DFT results

Q: What does PBEsol give for AsB$_{12}$P in R3m?
A: The volume is 8.9 Å³/atom.